Relaxed structures from a DFT study of these cases:
- a Si dangling bond (backed by three Si, a centre of the Pb family) with added O near the interface of SiO2 on Si(001) (model 3)
- a Si dangling bond (backed by three Si, a centre of the Pb family) near the interface of SiO2 on Si(001) (model 3)

They can include metastable forms and reference structures, such as a clean host or a free molecule. Learned potentials proposed many of the starting structures, and made any amorphous part.

A periodic cell (H5O70Si133, charge +1), relaxed in r2SCAN:
208
Lattice="10.8886 0 0 0 10.8886 0 0.5359 0.1607 30.0152" pbc="T T T"
O 2.813 8.191 0.148
O 8.326 2.703 0.243
Si 4.4 4.108 0.606
Si 1.656 7.099 0.582
Si 3.935 9.313 0.608
Si 1.285 1.28 0.69
Si 7.452 7.371 0.748
Si 9.138 9.098 0.719
Si 7.25 1.562 0.751
Si 9.443 3.775 0.813
Si 2.823 5.411 1.84
Si 5.582 8.205 1.933
Si 2.831 0.034 1.958
Si 5.675 2.772 2.043
Si 8.326 5.518 1.96
Si 0.089 8.209 1.957
Si 8.303 10.842 2.087
Si 0.057 2.618 2.162
Si 4.225 6.761 3.247
Si 4.233 1.382 3.313
Si 1.496 4.086 3.31
Si 1.46 9.565 3.329
Si 6.985 4.161 3.383
Si 9.719 6.789 3.365
Si 6.847 9.561 3.397
Si 9.636 1.268 3.497
Si 2.858 8.151 4.634
Si 2.863 2.736 4.689
Si 0.17 5.431 4.732
Si 5.564 5.47 4.72
Si 8.286 8.164 4.692
Si 5.537 0.04 4.76
Si 8.297 2.736 4.755
Si 0.148 10.844 4.809
Si 1.509 1.371 6.08
Si 6.923 1.387 6.103
Si 4.219 4.091 6.067
Si 9.688 4.074 6.09
Si 1.527 6.811 6.06
Si 6.936 6.819 6.078
Si 4.184 9.513 6.055
Si 9.64 9.493 6.105
Si 8.307 5.437 7.434
Si 0.142 8.14 7.443
Si 5.565 8.181 7.444
Si 2.846 10.88 7.44
Si 0.147 2.713 7.468
Si 5.572 2.745 7.46
Si 2.872 5.453 7.452
Si 8.293 10.894 7.457
Si 4.205 1.368 8.778
Si 9.659 1.358 8.829
Si 1.515 4.077 8.805
Si 6.951 4.093 8.813
Si 4.228 6.813 8.826
Si 9.675 6.781 8.796
Si 1.484 9.521 8.8
Si 6.92 9.544 8.81
Si 8.298 8.147 10.133
Si 2.88 2.719 10.18
Si 8.297 2.728 10.205
Si 5.605 5.449 10.192
Si 11.036 5.419 10.17
Si 2.849 8.18 10.188
Si 5.551 10.927 10.163
Si 11.027 10.873 10.186
Si 1.521 1.351 11.523
Si 6.873 1.398 11.549
Si 4.247 4.079 11.545
Si 1.508 6.77 11.526
Si 6.969 6.814 11.545
Si 9.633 9.498 11.5
Si 4.198 9.585 11.532
Si 9.685 4.082 11.555
Si 5.59 8.222 12.841
Si 8.216 10.842 12.813
Si 11.068 2.7 12.889
Si 2.912 5.442 12.905
Si 8.33 5.45 12.939
Si 10.972 8.09 12.854
Si 5.564 2.76 13.015
Si 2.858 10.918 12.969
Si 9.593 1.305 14.075
Si 1.574 4.052 14.244
Si 4.282 6.887 14.214
Si 1.444 9.437 14.155
Si 9.677 6.785 14.344
Si 6.89 9.54 14.274
Si 4.192 1.402 14.41
Si 6.983 4.146 14.355
Si 10.904 10.767 15.408
Si 8.402 2.679 15.557
Si 11.113 5.386 15.617
Si 2.836 8.164 15.553
Si 5.77 5.748 15.658
Si 8.293 8.219 15.659
Si 5.597 10.901 15.726
Si 3.05 2.968 15.801
O 1.046 0.989 16.022
Si 10.122 3.655 16.821
Si 4.222 4.631 16.897
Si 1.793 6.568 16.919
Si 3.892 9.734 16.936
Si 9.432 9.785 16.949
Si 7.279 1.168 16.951
Si 6.931 7.124 17.223
Si 0.831 2.003 17.268
O 2.326 2.645 17.282
O 3.022 5.617 17.443
O 8.353 10.918 17.455
O 2.984 10.532 17.92
O 6.767 2.019 18.243
O 5.018 4.022 18.172
H 9.686 4.063 18.167
O 1.065 7.201 18.223
O 9.999 9.013 18.273
Si 5.386 8.541 18.382
O 11.144 1.166 18.52
Si 6.314 3.418 18.914
O 7.548 4.484 18.918
O 9.544 6.465 18.952
Si 10.624 7.69 18.985
Si 7.98 6.041 19.155
O 5.967 9.832 19.211
O 4.762 7.516 19.5
Si 10.92 1.203 20.12
O 5.858 3.133 20.417
O 9.331 1.153 20.495
O 11.04 8.109 20.485
O 0.682 2.585 20.617
O 7.704 6.352 20.732
Si 5.636 10.404 20.71
O 4.676 0.801 20.778
O 0.705 10.761 20.759
O 3.263 2.973 21.015
Si 4.534 7.665 21.115
Si 4.718 2.346 21.249
O 7.045 10.843 21.34
O 1.571 4.951 21.381
O 3.012 7.25 21.45
Si 10.948 9.432 21.42
Si 1.772 3.331 21.538
O 4.901 9.195 21.509
Si 8.594 0.235 21.623
O 9.368 9.704 21.683
O 5.488 6.674 21.955
Si 6.984 6.119 22.177
Si 2.314 6.059 22.296
O 6.977 4.56 22.635
O 5.206 2.523 22.787
O 0.81 9.164 22.818
O 8.712 0.981 23.044
O 1.489 2.805 23.038
O 3.466 5.243 23.093
O 1.338 6.675 23.421
O 7.668 6.976 23.369
Si 6.2 3.508 23.608
H 1.949 3.206 23.782
Si 0.658 8.035 23.96
O 10.004 7.718 24.222
Si 8.076 1.214 24.499
O 7.205 2.579 24.469
Si 3.907 5.124 24.631
O 5.334 4.381 24.664
Si 8.568 7.214 24.691
O 7.171 10.807 24.916
O 2.74 4.204 25.295
O 4.02 6.579 25.317
O 1.321 8.548 25.327
O 9.309 1.423 25.527
O 8.706 5.809 25.508
O 7.962 8.368 25.666
O 5.438 8.821 25.71
H 2.787 10.566 25.796
Si 6.882 9.552 25.907
O 0.751 2.684 26.147
Si 4.535 7.659 26.408
Si 2.129 9.416 26.423
Si 10.15 2.231 26.634
Si 2.03 3.562 26.592
O 9.354 3.607 26.985
Si 8.962 5.185 26.977
O 3.253 8.409 27.06
O 3.112 2.611 27.324
O 5.292 4.141 27.412
O 6.93 10.169 27.416
O 5.391 6.826 27.519
O 1.631 4.777 27.576
O 1.106 9.964 27.56
O 5.371 1.436 27.729
O 10.177 6.027 27.682
O 7.602 5.359 27.831
O 10.353 1.196 27.878
Si 4.564 2.809 27.995
Si 6.016 5.44 28.08
Si 6.153 0.222 28.471
Si 0.575 5.526 28.532
Si 11.02 10.768 28.561
O 9.908 9.739 29.165
O 1.373 6.726 29.275
H 7.698 7.29 29.333
O 5.1 10.186 29.294
O 7.211 0.919 29.473
O 4.41 3.1 29.59
O 10.915 4.452 29.605
H 2.342 2.37 29.701
O 5.756 5.356 29.693
O 0.934 0.326 29.896

A periodic cell (H5O70Si133, charge -1), relaxed in r2SCAN:
208
Lattice="10.8886 0 0 0 10.8886 0 0.5359 0.1607 30.0152" pbc="T T T"
O 2.817 8.187 0.147
O 8.323 2.701 0.237
Si 4.404 4.104 0.629
Si 1.662 7.095 0.603
Si 3.936 9.31 0.625
Si 1.292 1.281 0.713
Si 9.147 9.098 0.74
Si 7.251 1.56 0.766
Si 9.439 3.77 0.826
Si 7.458 7.375 0.763
Si 2.823 5.405 1.846
Si 5.582 8.205 1.94
Si 2.836 0.03 1.969
Si 8.33 5.515 1.964
Si 0.096 8.203 1.966
Si 5.68 2.769 2.053
Si 8.302 10.842 2.091
Si 0.046 2.611 2.172
Si 4.232 1.383 3.329
Si 1.491 4.082 3.32
Si 4.225 6.758 3.261
Si 1.46 9.564 3.347
Si 6.988 4.161 3.397
Si 9.719 6.787 3.376
Si 6.845 9.563 3.408
Si 9.631 1.263 3.517
Si 2.856 8.149 4.636
Si 2.859 2.736 4.694
Si 0.167 5.43 4.737
Si 5.562 5.466 4.723
Si 8.283 8.165 4.692
Si 5.537 0.038 4.766
Si 8.295 2.735 4.761
Si 0.146 10.844 4.816
Si 1.503 1.374 6.093
Si 6.918 1.391 6.114
Si 4.212 4.093 6.079
Si 9.684 4.074 6.101
Si 1.524 6.812 6.069
Si 6.932 6.821 6.084
Si 4.178 9.514 6.064
Si 9.633 9.493 6.114
Si 8.3 5.44 7.432
Si 0.134 8.142 7.441
Si 5.562 8.183 7.442
Si 2.838 10.881 7.44
Si 0.141 2.716 7.471
Si 5.563 2.745 7.46
Si 2.865 5.455 7.453
Si 8.289 10.897 7.458
Si 4.196 1.368 8.786
Si 9.653 1.36 8.837
Si 1.508 4.081 8.816
Si 6.944 4.094 8.817
Si 4.222 6.818 8.831
Si 9.669 6.782 8.799
Si 1.475 9.523 8.805
Si 6.911 9.548 8.814
Si 8.29 8.15 10.125
Si 2.871 2.721 10.176
Si 8.286 2.731 10.199
Si 11.027 5.426 10.167
Si 5.595 5.451 10.185
Si 2.843 8.186 10.182
Si 5.539 10.927 10.159
Si 11.019 10.876 10.185
Si 1.519 1.349 11.531
Si 6.862 1.4 11.547
Si 4.243 4.08 11.547
Si 1.499 6.78 11.527
Si 6.962 6.816 11.541
Si 9.622 9.497 11.498
Si 4.19 9.586 11.54
Si 9.676 4.086 11.555
Si 10.967 8.105 12.845
Si 5.583 8.22 12.833
Si 8.19 10.835 12.8
Si 11.053 2.7 12.871
Si 2.906 5.451 12.893
Si 8.323 5.456 12.929
Si 5.552 2.763 13.007
Si 2.854 10.925 12.972
Si 9.575 1.295 14.055
Si 1.565 4.053 14.23
Si 4.277 6.886 14.213
Si 1.451 9.428 14.163
Si 6.972 4.152 14.349
Si 9.669 6.8 14.334
Si 6.877 9.537 14.277
Si 4.212 1.391 14.424
Si 10.893 10.771 15.383
Si 8.386 2.673 15.536
Si 2.861 8.195 15.548
Si 11.105 5.394 15.59
Si 8.28 8.216 15.644
Si 5.771 5.758 15.651
Si 5.55 10.855 15.739
Si 3.041 2.97 15.771
O 0.989 1.049 15.966
Si 10.104 3.667 16.794
Si 7.25 1.15 16.915
Si 4.214 4.634 16.868
Si 1.798 6.581 16.872
Si 9.422 9.787 16.92
Si 3.842 9.729 17.039
Si 0.82 2.024 17.241
Si 6.894 7.167 17.235
O 2.307 2.675 17.258
O 3.015 5.622 17.422
O 8.349 10.923 17.44
O 2.82 10.676 17.742
H 9.653 4.087 18.131
O 6.756 2.015 18.217
O 4.998 4.02 18.158
O 1.057 7.198 18.189
O 9.985 9.015 18.255
Si 5.328 8.56 18.381
O 11.127 1.198 18.506
Si 6.302 3.415 18.882
O 7.531 4.482 18.916
Si 10.616 7.685 18.945
O 9.539 6.461 18.953
Si 7.959 6.053 19.112
O 6.002 9.805 19.262
O 4.812 7.495 19.552
Si 10.912 1.211 20.098
O 5.85 3.119 20.393
O 9.327 1.16 20.502
O 11.047 8.106 20.451
O 0.673 2.582 20.634
O 7.694 6.347 20.713
Si 5.652 10.389 20.731
O 0.695 10.764 20.737
O 4.674 0.781 20.798
O 3.262 2.958 21.022
Si 4.572 7.66 21.144
Si 4.723 2.334 21.233
O 1.583 4.949 21.388
Si 10.943 9.425 21.378
O 7.039 10.873 21.395
Si 1.774 3.326 21.539
O 3.042 7.25 21.485
Si 8.6 0.232 21.622
O 4.921 9.192 21.561
O 9.362 9.693 21.654
O 5.51 6.677 22.023
Si 7.014 6.115 22.164
Si 2.327 6.056 22.302
O 7.005 4.555 22.634
O 5.213 2.529 22.774
O 0.799 9.158 22.784
O 1.492 2.813 23.047
O 8.761 0.95 23.061
O 3.464 5.225 23.108
O 1.342 6.675 23.422
O 7.738 6.959 23.351
Si 6.217 3.503 23.59
H 1.969 3.215 23.78
Si 0.681 8.051 23.945
O 10.039 7.741 24.283
O 7.219 2.563 24.446
Si 8.094 1.202 24.496
Si 3.925 5.11 24.637
O 5.355 4.371 24.659
Si 8.594 7.211 24.695
O 7.181 10.8 24.922
O 2.764 4.19 25.313
O 4.035 6.565 25.324
O 1.388 8.598 25.278
O 9.314 1.421 25.539
O 8.726 5.807 25.515
O 7.956 8.356 25.663
O 5.439 8.818 25.717
Si 6.885 9.546 25.913
H 2.84 10.59 25.861
O 0.762 2.679 26.153
Si 4.543 7.648 26.415
Si 2.155 9.425 26.43
Si 10.161 2.226 26.644
Si 2.04 3.556 26.606
O 9.367 3.605 26.988
Si 8.974 5.183 26.987
O 3.257 8.393 27.065
O 3.117 2.603 27.342
O 5.295 4.134 27.415
O 6.931 10.164 27.42
O 5.403 6.817 27.522
O 1.098 9.95 27.545
O 1.632 4.774 27.579
O 5.375 1.428 27.731
O 10.185 6.025 27.694
O 7.607 5.348 27.828
O 10.365 1.188 27.881
Si 4.572 2.802 28.011
Si 6.023 5.43 28.093
Si 6.155 0.215 28.486
Si 0.581 5.519 28.552
Si 11.033 10.76 28.57
O 9.923 9.739 29.177
O 1.381 6.717 29.286
H 7.706 7.298 29.345
O 5.099 10.179 29.297
O 7.215 0.917 29.477
O 4.426 3.095 29.599
O 10.915 4.436 29.607
H 2.35 2.386 29.738
O 5.762 5.347 29.698
O 0.973 0.326 29.878

A periodic cell (H5O70Si133, net moment 1 μB), relaxed in r2SCAN:
208
Lattice="10.8886 0 0 0 10.8886 0 0.5359 0.1607 30.0152" pbc="T T T"
O 2.812 8.185 0.145
O 8.319 2.703 0.236
Si 4.399 4.106 0.626
Si 1.655 7.095 0.594
Si 3.929 9.309 0.618
Si 1.287 1.277 0.704
Si 9.139 9.1 0.73
Si 7.247 1.564 0.764
Si 9.438 3.771 0.816
Si 7.452 7.374 0.752
Si 2.818 5.407 1.842
Si 5.578 8.203 1.931
Si 2.83 0.028 1.962
Si 8.325 5.516 1.954
Si 0.09 8.207 1.958
Si 5.675 2.771 2.051
Si 8.299 10.843 2.087
Si 0.046 2.612 2.163
Si 4.229 1.378 3.317
Si 1.489 4.079 3.31
Si 4.223 6.758 3.253
Si 1.457 9.564 3.339
Si 6.986 4.163 3.389
Si 9.716 6.786 3.364
Si 6.842 9.56 3.397
Si 9.632 1.264 3.508
Si 2.855 8.147 4.629
Si 2.856 2.729 4.681
Si 0.163 5.427 4.725
Si 5.56 5.466 4.719
Si 8.28 8.162 4.681
Si 5.532 0.034 4.755
Si 8.294 2.735 4.752
Si 0.147 10.845 4.812
Si 1.509 1.373 6.089
Si 6.916 1.385 6.098
Si 4.21 4.08 6.061
Si 9.684 4.072 6.091
Si 1.522 6.805 6.054
Si 6.935 6.819 6.078
Si 4.18 9.509 6.055
Si 9.632 9.488 6.099
Si 5.563 2.739 7.446
Si 2.86 5.438 7.433
Si 8.305 5.438 7.428
Si 0.132 8.135 7.426
Si 5.564 8.179 7.438
Si 2.845 10.874 7.436
Si 8.284 10.89 7.442
Si 0.141 2.716 7.466
Si 9.652 1.349 8.815
Si 4.211 1.357 8.779
Si 1.5 4.086 8.815
Si 6.944 4.085 8.797
Si 4.223 6.789 8.798
Si 9.674 6.782 8.795
Si 1.475 9.511 8.786
Si 6.921 9.543 8.81
Si 2.838 8.145 10.141
Si 8.298 8.147 10.13
Si 2.866 2.707 10.153
Si 8.288 2.722 10.176
Si 5.598 5.441 10.169
Si 11.027 5.441 10.186
Si 5.561 10.924 10.168
Si 11.006 10.855 10.164
Si 1.505 1.329 11.489
Si 4.241 4.059 11.51
Si 9.655 4.086 11.535
Si 6.966 6.804 11.528
Si 4.201 9.518 11.469
Si 9.631 9.488 11.516
Si 6.904 1.397 11.559
Si 1.503 6.803 11.556
Si 11.039 2.695 12.83
Si 5.594 8.207 12.822
Si 8.247 10.846 12.845
Si 2.92 5.428 12.868
Si 8.302 5.444 12.936
Si 10.974 8.133 12.916
Si 2.829 10.82 12.856
Si 5.551 2.756 12.98
Si 9.635 1.32 14.115
Si 4.205 1.232 14.219
Si 1.538 4.048 14.167
Si 4.291 6.858 14.19
Si 1.447 9.499 14.25
Si 6.89 9.528 14.274
Si 6.917 4.18 14.364
Si 9.664 6.771 14.354
Si 2.912 2.66 15.524
Si 8.329 2.688 15.507
Si 2.825 8.086 15.507
Si 11.077 5.314 15.606
Si 10.958 10.887 15.556
Si 5.79 5.846 15.713
Si 8.293 8.223 15.66
Si 5.525 10.846 15.702
O 4.176 3.444 16.165
Si 10.071 3.555 16.774
Si 7.194 1.186 16.888
O 2.113 2.253 16.883
Si 1.762 6.507 16.879
Si 3.794 9.674 16.917
Si 9.388 9.821 16.919
Si 0.609 1.674 17.061
Si 4.35 4.762 17.088
Si 6.927 7.223 17.277
O 2.928 5.481 17.433
O 8.287 10.948 17.421
O 2.594 10.511 17.488
O 6.671 2.112 18.136
H 9.752 3.936 18.165
O 1.057 7.22 18.16
O 9.971 9.043 18.243
Si 5.299 8.599 18.386
O 11.092 1.135 18.527
O 5.069 4.286 18.454
O 9.565 6.484 18.941
Si 10.627 7.723 18.935
Si 6.364 3.464 18.969
O 7.64 4.478 18.971
Si 8.002 6.065 19.158
O 5.894 9.885 19.234
O 4.753 7.539 19.529
Si 10.939 1.223 20.119
O 11.068 8.146 20.433
O 9.359 1.2 20.542
O 5.982 3.021 20.46
O 0.751 2.591 20.586
O 7.74 6.374 20.747
Si 5.641 10.406 20.755
O 0.729 10.787 20.774
O 4.652 0.782 20.88
O 3.341 3.023 20.976
Si 4.561 7.661 21.141
Si 4.765 2.345 21.278
O 7.064 10.867 21.34
O 1.61 4.957 21.38
Si 10.964 9.444 21.396
Si 1.839 3.338 21.506
O 3.035 7.268 21.497
Si 8.613 0.252 21.633
O 4.956 9.177 21.57
O 9.384 9.717 21.663
O 5.506 6.645 21.962
Si 7.015 6.125 22.182
Si 2.331 6.062 22.314
O 7.017 4.567 22.652
O 5.206 2.561 22.825
O 0.814 9.149 22.796
O 1.579 2.782 23.001
O 8.723 0.965 23.073
O 3.475 5.244 23.118
O 1.329 6.664 23.425
O 7.683 6.992 23.379
Si 6.226 3.532 23.629
H 2.034 3.183 23.748
Si 0.667 8.038 23.954
O 10.015 7.738 24.248
Si 8.078 1.213 24.52
O 7.221 2.587 24.484
O 5.369 4.419 24.682
Si 3.923 5.128 24.653
Si 8.576 7.227 24.705
O 7.16 10.815 24.934
O 2.77 4.185 25.308
O 4.008 6.583 25.338
O 1.354 8.567 25.303
O 8.713 5.819 25.515
O 9.31 1.415 25.55
O 7.964 8.378 25.678
O 5.438 8.82 25.724
H 2.803 10.581 25.818
Si 6.878 9.556 25.924
O 0.754 2.684 26.143
Si 4.532 7.662 26.427
Si 2.134 9.426 26.426
Si 10.156 2.234 26.646
Si 2.033 3.559 26.6
O 9.359 3.612 26.983
Si 8.962 5.189 26.986
O 3.251 8.417 27.073
O 3.103 2.606 27.346
O 5.277 4.142 27.42
O 6.926 10.171 27.43
O 5.389 6.825 27.532
O 1.088 9.965 27.542
O 1.621 4.783 27.564
O 5.365 1.436 27.733
O 10.171 6.031 27.695
O 7.594 5.351 27.826
O 10.364 1.206 27.893
Si 4.558 2.807 28.012
Si 6.011 5.436 28.093
Si 6.144 0.223 28.487
Si 0.573 5.523 28.542
Si 11.023 10.768 28.569
O 9.909 9.744 29.171
O 1.374 6.718 29.281
H 7.699 7.297 29.335
O 5.088 10.185 29.297
O 7.202 0.923 29.483
O 4.413 3.097 29.603
O 10.915 4.437 29.6
H 2.341 2.376 29.722
O 5.758 5.349 29.702
O 0.959 0.317 29.888

A periodic cell (H5O70Si133, charge +1), relaxed in r2SCAN:
208
Lattice="10.8886 0 0 0 10.8886 0 0.5359 0.1607 30.0152" pbc="T T T"
O 2.809 8.188 0.146
O 8.321 2.704 0.239
Si 4.395 4.108 0.612
Si 1.65 7.098 0.58
Si 3.928 9.312 0.607
Si 1.282 1.276 0.689
Si 7.447 7.373 0.74
Si 9.132 9.101 0.714
Si 7.245 1.565 0.752
Si 9.44 3.774 0.807
Si 2.816 5.411 1.839
Si 5.576 8.203 1.926
Si 2.826 0.032 1.956
Si 5.671 2.772 2.045
Si 8.321 5.519 1.951
Si 0.083 8.21 1.952
Si 8.299 10.843 2.084
Si 0.051 2.616 2.157
Si 4.221 6.76 3.243
Si 4.227 1.379 3.308
Si 1.489 4.084 3.304
Si 1.454 9.565 3.327
Si 6.982 4.163 3.379
Si 9.714 6.788 3.356
Si 6.841 9.56 3.389
Si 9.633 1.268 3.496
Si 2.852 8.15 4.629
Si 2.855 2.731 4.679
Si 8.292 2.738 4.75
Si 0.162 5.429 4.723
Si 5.558 5.47 4.716
Si 8.278 8.163 4.681
Si 5.531 0.036 4.752
Si 0.144 10.846 4.809
Si 1.522 6.804 6.048
Si 4.182 9.509 6.049
Si 1.51 1.371 6.082
Si 6.917 1.383 6.091
Si 4.211 4.081 6.054
Si 9.685 4.072 6.085
Si 6.935 6.818 6.072
Si 9.633 9.489 6.094
Si 5.564 2.74 7.446
Si 2.861 5.44 7.435
Si 8.306 5.438 7.428
Si 0.134 8.136 7.427
Si 5.563 8.178 7.439
Si 2.847 10.874 7.438
Si 8.283 10.891 7.444
Si 0.141 2.715 7.465
Si 9.655 1.347 8.812
Si 4.216 1.354 8.776
Si 1.504 4.081 8.81
Si 6.948 4.085 8.794
Si 4.226 6.787 8.797
Si 9.677 6.781 8.791
Si 1.48 9.508 8.784
Si 6.923 9.539 8.807
Si 2.842 8.145 10.148
Si 8.302 8.144 10.134
Si 2.87 2.704 10.157
Si 8.291 2.721 10.18
Si 5.602 5.439 10.173
Si 11.031 5.438 10.186
Si 5.565 10.922 10.174
Si 11.009 10.852 10.167
Si 1.511 1.322 11.488
Si 4.249 4.054 11.509
Si 9.66 4.084 11.533
Si 6.971 6.803 11.529
Si 4.208 9.515 11.473
Si 9.638 9.483 11.515
Si 6.911 1.394 11.56
Si 1.508 6.796 11.554
Si 11.045 2.692 12.836
Si 5.6 8.204 12.833
Si 2.927 5.421 12.871
Si 8.306 5.441 12.942
Si 10.978 8.121 12.922
Si 2.831 10.818 12.867
Si 8.259 10.842 12.851
Si 5.559 2.752 12.988
Si 9.649 1.315 14.121
Si 4.213 1.231 14.221
Si 1.542 4.046 14.167
Si 4.298 6.846 14.193
Si 1.452 9.486 14.252
Si 6.898 9.532 14.277
Si 6.926 4.176 14.37
Si 9.668 6.763 14.361
Si 2.921 2.662 15.534
Si 8.339 2.679 15.517
Si 2.827 8.068 15.506
Si 11.082 5.303 15.623
Si 10.971 10.873 15.563
Si 5.801 5.844 15.724
Si 8.295 8.221 15.67
Si 5.532 10.845 15.709
O 4.184 3.448 16.168
Si 10.073 3.548 16.789
Si 7.199 1.184 16.902
O 2.109 2.269 16.887
Si 1.767 6.502 16.895
Si 3.777 9.683 16.895
Si 9.395 9.818 16.938
Si 0.62 1.661 17.078
Si 4.357 4.76 17.102
Si 6.926 7.228 17.289
O 2.935 5.478 17.44
O 2.557 10.533 17.405
O 8.294 10.946 17.427
O 6.676 2.115 18.14
H 9.766 3.921 18.185
O 1.063 7.223 18.169
O 9.976 9.038 18.253
Si 5.279 8.611 18.388
O 11.101 1.12 18.536
O 5.074 4.283 18.463
O 9.569 6.481 18.937
Si 6.371 3.464 18.982
O 7.645 4.481 18.968
Si 10.633 7.72 18.951
Si 8.008 6.064 19.172
O 5.868 9.902 19.224
O 4.734 7.547 19.521
Si 10.948 1.217 20.133
O 11.068 8.143 20.446
O 9.367 1.197 20.545
O 5.992 3.017 20.469
O 0.763 2.589 20.579
O 7.749 6.374 20.754
Si 5.638 10.41 20.758
O 0.738 10.781 20.783
O 4.653 0.786 20.892
O 3.351 3.032 20.974
Si 4.554 7.661 21.14
Si 4.768 2.349 21.289
O 7.071 10.859 21.321
O 1.61 4.957 21.38
Si 10.969 9.442 21.413
Si 1.846 3.34 21.506
O 3.029 7.27 21.497
Si 8.614 0.252 21.636
O 4.958 9.175 21.565
O 9.39 9.72 21.677
O 5.503 6.638 21.942
Si 7.012 6.126 22.186
Si 2.329 6.062 22.316
O 7.019 4.569 22.655
O 5.207 2.566 22.835
O 0.821 9.146 22.81
O 1.587 2.775 22.997
O 8.709 0.976 23.07
O 3.48 5.246 23.114
O 1.331 6.659 23.432
O 7.664 7.001 23.383
Si 6.228 3.538 23.638
H 2.039 3.173 23.748
Si 0.664 8.029 23.962
O 10.009 7.727 24.236
Si 8.073 1.218 24.521
O 7.22 2.595 24.497
O 5.371 4.43 24.688
Si 3.922 5.132 24.651
Si 8.569 7.229 24.703
O 7.154 10.818 24.931
O 2.77 4.185 25.303
O 4 6.587 25.339
O 1.336 8.552 25.322
O 8.701 5.819 25.513
O 9.307 1.411 25.551
O 7.968 8.383 25.679
O 5.438 8.82 25.718
H 2.788 10.577 25.8
Si 6.877 9.557 25.917
O 0.75 2.685 26.135
Si 4.53 7.666 26.423
Si 2.13 9.424 26.423
Si 10.154 2.235 26.64
Si 2.029 3.559 26.589
O 9.358 3.613 26.983
Si 8.956 5.188 26.98
O 3.253 8.425 27.075
O 3.095 2.606 27.343
O 5.271 4.144 27.42
O 6.924 10.172 27.427
O 5.387 6.829 27.53
O 1.618 4.783 27.558
O 1.096 9.97 27.552
O 5.362 1.44 27.732
O 10.164 6.033 27.693
O 7.591 5.348 27.829
O 10.366 1.213 27.894
Si 4.551 2.809 28.005
Si 6.008 5.439 28.085
Si 6.143 0.226 28.476
Si 0.57 5.526 28.528
Si 11.019 10.771 28.563
O 9.902 9.745 29.161
O 1.371 6.721 29.273
H 7.691 7.293 29.325
O 5.088 10.19 29.294
O 7.2 0.923 29.479
O 4.402 3.098 29.6
O 10.917 4.446 29.6
H 2.331 2.367 29.699
O 5.754 5.353 29.699
O 0.939 0.313 29.9
